- Zr2Ni3Sn2 [R3m]: PBEsol average DOS within approximately ±0.4 eV of the Fermi level 0.539 states/eV per atom